At the HISS level, the C_Si–F complex near the interface between SiO2 and the polar faces of 4H-SiC (3.2 Å into the 4H-SiC from interface 1, the Si face, (0001), of 4H-SiC against SiO2) (remark: one site in one model; its depth differs with its charge; not checked against measurements) shows a passivation reaction energy referenced to F2 molecules, with the Fermi level at midgap of 4H-SiC (negative = exothermic) of -0.37 eV and a reaction energy for defect + HF → passivated defect + 1/2 H2 (negative if exothermic), Fermi level at midgap of 4H-SiC of 2.67 eV.
At the DFT-HSE06 level, near-interface Sn_In plus F in an a-HfO2/a-In2O3 stack (0.3 Å into the amorphous In2O3 from interface 1) (remark: one site in one model; includes a wider rearrangement of the stack; not checked against measurements) shows a passivation reaction energy referenced to F2 molecules, with the Fermi level at mid-gap of amorphous In2O3 (negative = exothermic) of -1.75 eV and a defect passivation energy using HF precursor, 1/2 H2 released, mid-gap Fermi level of amorphous In2O3 (negative = energy released) of 1.15 eV.